DFT results

Crystal  Symmetry  Method  Remark  net magnetic moment μ [μB per atom]
NbNi7Te3  Cmcm  r2SCAN+rVV10  the magnetic order is undecided  0.08
Cl4 Cu2 O1 Tc1  C2/m  r2SCAN+rVV10  -  0.00